DFT results

According to HSE06@PBE, a (110) slab of AlP (aluminum phosphide) (thickness ≈ 12 Å, N substituted for the outermost P) has a VBM depth below vacuum of 5.27 eV. At the DFT-LDA level, a two-dimensional crystal of 2H-lead iodide (number of layers: 1) shows a VBM depth below vacuum of 6.57 eV. At the DFT-LDA level, a (11-20)-oriented surface of Cd2MgSeTe2 (No. 156) (6.8 Å thin film) shows a VBM depth below vacuum of 5.72 eV. According to PBE0@PBE, a two-dimensional crystal of ordered W0.5Mo0.5O3 (No. 6) (number of layers: 1) (remark: doubtful) has a VBM depth below vacuum of 10.33 eV.